{"compound": "Ge2 O8 Sn1 W1", "space_group": "P2/m", "method": "revTPSS", "density of states within about 0.4 eV of the Fermi energy [states/eV per atom]": 0.217}
{"compound": "Fe2CrO4", "space_group": "C2/c", "system": "on the lattice of Mn2CrO4", "method": "PBEsol", "density of states within about 0.4 eV of the Fermi energy [states/eV per atom]": 0.711, "spin polarisation in the vicinity of the Fermi level [%]": -14.63, "max. atomic spin moment m_s [μ_B]": 3.487}
{"compound": "C2 Si1 Zr1", "space_group": "Pm", "method": "PBE", "density of states within about 0.4 eV of the Fermi energy [states/eV per atom]": 0.233}
{"compound": "Cr3 P1", "space_group": "I-4", "method": "PBE", "remark": "doubtful: the average over energy may be far from the value at the Fermi level itself, and can even change the other way", "density of states within about 0.4 eV of the Fermi energy [states/eV per atom]": 1.004}